{"formula": "AlInPSb", "sg": "P3m1", "xc": "DFT (r2SCAN)", "volume [Å³ per atom]": 27}